LAK ΔSCF on r²SCAN geometries run on monoclinic HfO2(010) sandwiched between TiN(001) electrodes with an excess of 7.5 O atoms/nm², O atom (bonded to 1 Ti at 1.95 Å and 2 Hf at 2.13 to 2.17 Å; 1.6 Å from the defect's centre; 1.9 Å into the monoclinic HfO2(010) from the electrode's outer plane) at an O vacancy (2.1 Å into the monoclinic HfO2(010) from the electrode's outer plane) in a stack (remark: atoms' shifts narrowly missed their lab check; one small model of the interface; includes a wider rearrangement of the stack) finished: core-level O 1s binding-energy shift (relative to the same atom without the defect) = 0.43 eV
HSE06 on r²SCAN geometries run on an extra In atom in amorphous Al2O3, charge +1, Fermi level at mid-gap, mean over cells' lowest sites (remark: not checked against measurements; a learned potential made the glass) finished: solution energy (against a free In atom) = -1.01 eV
LC-ωPBE-D3(BJ)/SMD//B3LYP-D4 run on the aqueous cleavage of the Si-O bond of Si(OH)3-OH by NH2OH (by its O), 3 further explicit waters, etchant at 1 mol/L, associative path (remark: this method missed its lab check; in ωB97M-V/SMD it lies below a neighboring minimum, so is no barrier from that side) finished: Gibbs energy of the third transition state relative to the separated reactants (Si-O breaks, 25 °C) = 75.2 kJ/mol
r²SCAN+rVV10 run on SiHMe3 adsorbed on bare Ru(0001), adsorbed without dissociation, 0.99/nm² (remark: at best metastable, as a reacted form is lower in r2SCAN+rVV10) finished: net Bader charge on the adsorbate = 0.00 e, work function change on adsorption = -0.55 eV
transition-state theory on ωB97M-V//r²SCAN+rVV10 run on amorphous HfO2 with 6.7×10¹⁴ OH/cm², reaction Hthd → thd* + H* (by O-H scission; Hthd = 2,2,6,6-tetramethyl-3,5-heptanedione (enol)), lateral cell area 2.39 nm², under 10 Pa of gas (remark: r2SCAN+rVV10 missed its lab check on sticking probabilities; a lower path may exist; an unconfirmed saddle; one patch of a glass that a learned potential made; other bonds change too; with estimated vibrations) finished: log10 of the rate constant of the reaction from the adsorbed state in s⁻¹ (250 °C) = 12.6
HSE06 run on IGZO (space group R3m), Li_{Ga} center (remark: a charge may not be stable; the carriers may be the host's own; the host's gap may be too narrow) finished: transition level above valence band (+2/+1) = 0.23 eV, transition level below conduction band (+2/+1) = 2.83 eV
r²SCAN run on L12 Pt3Ag (space group Pm-3m) finished: lattice constant a = 3.969 Å; vs lab value: a = 3.9 Å (AuCu3 I type (L1_2))
r²SCAN+rVV10 on rescaled rev-vdW-DF2 geometries run on C_Ni defect 3.8 Å beneath the Si-terminated (111) surface of NiSi2, C moves off-site on relaxation (remark: the same calculation in rev-vdW-DF2 missed its lab check on pure metals; a whole plane shifted sideways, so it may depend on the slab's size) finished: substitution energy (C taken from gaseous CH4 minus 2 H2, Ni returned to ferromagnetic solid Ni) = 5.82 eV
PBE0-D3(BJ)/SMD//B3LYP-D4 run on cleavage by aqueous HF2⁻ of the Si–N bond in the hydrogen-rich nitride or polysilazane cluster model SiH3-NHSiH3, 1 M etchant, 3 more waters treated explicitly, associative channel, distinct from the lowest-lying path found (remark: this method missed its lab check; rough, as a constrained structure stands in for a saddle; ωB97M-V's Si-N barriers are far below those from measured etch rates) finished: Gibbs energy barrier at 25 °C (largest rise from the reactants or any minimum reached first) = 53.4 kJ/mol
rev-vdW-DF2 on r²SCAN+rVV10 geometries run on hydrogenated amorphous silicon carbonitride (SiCN:H) with 39% H (modelled as Si36N22C28H54), one CO molecule, at one cell's bottleneck, centred 2.1 Å from the nearest atom of the undisturbed glass, closest contact O to H 2.32 Å (remark: not checked against measurements; the glass is a bond-switching model; for the intact gas, which may also react with the glass) finished: barrier to permeation (highest point of the easiest path through the glass, relative to the free gas) = 0.11 eV, barrier to diffusion (highest point of the easiest path through the glass, relative to the lowest site) = 0.40 eV
RPBE on r²SCAN geometries run on nickel monoaluminide (space group Pm-3m), substitutional Pt on the Ni sublattice at an anti-phase boundary on (110), R = 1/2[1-11], after in-plane sliding away from the ideal structure (remark: not checked against measurements) finished: segregation energy (on the site nearest the fault plane, negative if bound) = -0.201 eV
r²SCAN+rVV10 run on vacuum-separated ZrO2 (100) slab containing 6 cation layers and constructed from the monoclinic structure (space group P21/c), 1 HF(ads) per side per cell, cell area 28 Å² (remark: not checked against measurements) finished: mean cation Bader charge in cation layer 1 (counted from the surface, mean of both faces) = 2.66 e, mean cation Bader charge in cation layer 2 (counted from the surface, mean of both faces) = 2.67 e, mean cation Bader charge in cation layer 3 (counted from the surface, mean of both faces) = 2.67 e
TASK on r²SCAN geometries run on GaN (P63mc) with Zn on 6.25% of the Ga sites (2.7×10²¹ cm⁻³), periodic array of neutral dopants, at the undoped r2SCAN lattice, no spin-orbit coupling (remark: not checked against measurements) finished: Fermi level below the valence band edge (undoped host with as many holes in rigid bands) = 0.276 eV, density of states at the Fermi level (undoped host with as many holes in rigid bands) = 1.5e+22 per eV per cm³
LAK on r²SCAN geometries run on amorphous In-Ga-Zn oxide (In:Ga:Zn = 3:1:2), Ga atom (bonded to 4 O; 3.76 Å from the defect) at an O vacancy (charge 0; the missing O was bonded to 2 In and 1 Ga; nearest metals Ga at 1.5 Å, In at 1.8 Å, In at 2.5 Å, Ga at 3.4 Å and Zn at 3.5 Å) (remark: such values missed their lab check; a learned potential made the glass) finished: quadrupole coupling C_Q of ⁷¹Ga = -8.9 MHz
HSE06 on r²SCAN geometries run on non-crystalline In–Ga–Zn oxide with [In]:[Ga]:[Zn] = 1:3:2, Ga atom (bonded to 4 O at 1.80 to 1.89 Å), defect-free, melt-quenched sample 3 (remark: such values missed their lab check; a learned potential made the glass) finished: quadrupole coupling C_Q of ⁷¹Ga = 22.9 MHz
HSE06 on r²SCAN geometries run on amorphous oxide of In and Ga in the atomic ratio 1:1, O atom (bonded to 3 Ga; 2.54 Å from the defect) at an O vacancy (charge +2; the missing O was bonded to 2 In and 1 Ga; nearest metals In at 2.2 Å, In at 2.2 Å, Ga at 2.3 Å, Ga at 3.5 Å and Ga at 3.5 Å) (remark: such values missed their lab check; a learned potential made the glass) finished: quadrupole coupling C_Q of ¹⁷O = 5.35 MHz
r²SCAN+rVV10 run on fluorinated wurtzite ZnO(10-10) with 11.9 F/nm², reaction Zn* + F* + Si(CH3)3(OCH3)(g) → Zn(OCH3)* + SiF(CH3)3(g) at a top Zn atom (originally bonded to 4 F and 1 O), 1.34 nm² surface cell (remark: not checked against measurements; the surface is metastable, as it has a lower form) finished: reaction energy of the ligand's uptake = -0.58 eV
r²SCAN + Boltzmann transport with a constant mean free path run on BaNi2Ge2 (space group I4/mmm), crystal structure from r2SCAN (remark: this method missed its lab check; so anisotropic that a polycrystal's value can lie far from the mean) finished: apparent carrier density from the size of the mean Hall coefficient at 295 K = 4.58 ×10²² cm⁻³, Hall mobility at 295 K per nm of mean free path = 0.999 cm²/(V s)
r²SCAN run on monoclinic (P21/c) HfO2 with N on 3.12% of the anion sites and compensating vacancies on 1.56% of the O sites, clamped to the polar phase's (111) plane at -2% biaxial strain, in its own lowest orientation, Hf32O61N2 cell (remark: not checked against measurements; the monoclinic phase is strongly distorted) finished: shortest edge of the pseudocubic cell = 5.041 Å, middle edge of the pseudocubic cell = 5.148 Å, longest edge of the pseudocubic cell = 5.346 Å
DD-RSH-CAM run on zinc-blende GeSi, Au_{Si} center finished: distance from the Au atom to its nearest neighbour, Ge (charge +1) = 2.45 Å, displacement of the Au atom from the lattice site (charge +1) = 0.15 Å, distance from the Au atom to its nearest neighbour, Ge (charge 0) = 2.43 Å, displacement of the Au atom from the lattice site (charge 0) = 0.11 Å, distance from the Au atom to its nearest neighbour, Ge (charge -1) = 2.42 Å, displacement of the Au atom from the lattice site (charge -1) = 0.06 Å
r²SCAN + Boltzmann transport with a constant mean free path run on HfOs2 (space group P63/mmc), crystal structure from r2SCAN (remark: not checked against measurements) finished: transverse orbital magnetoresistance Δρ/ρ (averaged over three axes, with field times mean free path at 100 T nm) = 2.6 %, transverse orbital magnetoresistance Δρ/ρ (averaged over three axes, with field times mean free path at 1000 T nm) = 72 %, longitudinal orbital magnetoresistance Δρ/ρ (averaged over three axes, with field times mean free path at 100 T nm) = 1.2 %, longitudinal orbital magnetoresistance Δρ/ρ (averaged over three axes, with field times mean free path at 1000 T nm) = 25 %
optB88-vdW//rev-vdW-DF2 run on transfer of C6H6 from adsorbed Mo(C6H6) to the Mo(110) surface, leaving a Mo adatom (remark: this method puts whole depositions too far uphill) finished: reaction energy (each species adsorbed separately) = -0.05 eV
HSE06+D3(BJ)//r²SCAN+rVV10 run on Rh_6 cluster on monolayer MoTe2, most stable cluster geometry obtained, surface reaction not included (remark: the same calculation in r2SCAN+rVV10 missed its lab check; rests on an intact structure that is metastable against reacting with the surface) finished: binding energy per atom against isolated adatoms (positive if bound) = 0.56 eV, binding energy per atom against free atoms (positive if bound) = 3.44 eV, energy to split into adsorbed clusters of 4 and 2 atoms = -0.05 eV
r²SCAN ΔSCF run on amorphous Al2O3 between Mo(110) electrodes with 6.2 more O per nm², Al atom (bonded to 4 O at 1.77 to 1.79 Å; 3.2 Å into the amorphous Al2O3 from the electrode's outer plane) in a stack (remark: atoms' shifts narrowly missed their lab check; one small model of the interface; the stack has a lower, rebuilt form; the shift's zero is unsure by a few tenths of an eV; the frozen core made Al's shifts 12% off in test molecules) finished: core-level Al 2p binding-energy shift (relative to the mean line 3 to 5.5 Å from the metal in the amorphous Al2O3) = 0.10 eV
r²SCAN+rVV10 run on SiCl4 on clean β-Ga2O3(010), adsorbed without dissociation, 0.73/nm² (remark: the surface is metastable, as it has a lower form; at best metastable, as a reacted form is lower in r2SCAN+rVV10) finished: shortest bond from adsorbate Cl to surface Ga = 2.39 Å, shortest bond from adsorbate Si to surface O = 1.80 Å, largest change in Si-Cl bond length on adsorption = 0.277 Å
ωB97X-D3(BJ) run on exchange reaction TaCl5(g) + SiH2I2(g) → TaCl4I(g) + SiH2ClI(g) finished: Ta-I distance (new bond in the first product) = 2.61 Å, Ta-I Mayer bond order (new bond in the first product) = 1.27, Hirshfeld charge on the Ta in the first product = 0.54 e, Si-Cl distance (new bond in the second product) = 2.04 Å, Si-Cl Mayer bond order (new bond in the second product) = 1.18, Hirshfeld charge on the Si in the second product = 0.30 e
HSE06 run on Si vacancy near the HfO2/Si(001) interface, 0.3 Å into the Si from interface 1, the upper (001) face of Si against HfO2, at a site bonded to 2 O + 2 Si (remark: one site in one model) finished: net spin moment (charge state -1) = 1 μB, shortest distance across the vacancy, O-Si (charge state -1) = 1.66 Å, largest Hirshfeld spin of one atom, on Si (charge state -1) = 0.52 μB
transition-state theory on HSE06-D3(BJ)//r²SCAN+rVV10 run on amorphous Si3N4 with 4.3 NH2 and 4.3 NH per nm², reaction Ru(tmm)(CO)3 → Ru(tmm)(CO)2* + CO (Ru(tmm)(CO)3 = tricarbonyl(trimethylenemethane)ruthenium) at a full inhibitor layer of acetic acid (bound by AcOH + NH2* → C2H3O2* + NH3; 4.3 per nm²), 1.16 nm² cell, gas at 10 Pa (remark: not checked against measurements; a spectator ligand has slipped on or left its metal; from a constrained structure, not a true saddle; its edge-sharing tetrahedra may be unusually reactive; one patch of a glass that a learned potential made; the constraint may raise the top; the slab has a lower form; the true top may be higher; with estimated vibrations) finished: log10 of the rate constant of the reaction from the adsorbed state in s⁻¹ (250 °C) = -10.2
scalar-relativistic r²SCAN run on an isolated pair of neutral H and Ru atoms, lowest electronic state found, classical scattering by the repulsive part of the potential, by centre-of-mass energy (remark: not checked against measurements) finished: momentum-transfer cross section (at 100 eV) = 1.05 Å², momentum-transfer cross section (at 300 eV) = 0.512 Å², momentum-transfer cross section (at 1000 eV) = 0.179 Å², momentum-transfer cross section (at 3000 eV) = 0.0567 Å²
ωB97M-V//ωB97X-D3(BJ) run on CF3 + I channel of gas-phase CF3I dissociation (remark: not checked against measurements) finished: bond dissociation energy at 0 K = 2.27 eV
r²SCAN+rVV10 run on hydrogenated amorphous silicon carbide (a-SiC:H, 42 at.% H, Si40C44H60 cell), reaction Si-Si + HCl → Si-Cl + H-Si of one molecule with one Si-Si bond, for one 2.4 Å bond taken as typical, with Si (coordinated to 3 C and 1 Si, at 89°, 111° and 119° to the bond) displaced from the attacked Si (coordinated to 1 H, 1 C and 2 Si) (remark: this method missed its lab check on reaction energies; the glass is a bond-switching model) finished: reaction energy (from the free gas and the empty glass, negative if favourable) = 0.56 eV
r²SCAN+rVV10 run on saturated AlN(10-10) with one Al–NH2 bond per topmost Al and one N–H bond per topmost N, band of the antisymmetric N-H stretch of weakly hydrogen-bonded NH2 bonded to Al (4 modes per cell) at the reacting site after the step N-H* + MoO2Cl2 → N-MoO2Cl* + HCl, cell area 0.9 nm² (remark: not checked against measurements; the product may have lower forms) finished: infrared intensity (per cell, field normal to the surface) = 6.2 km/mol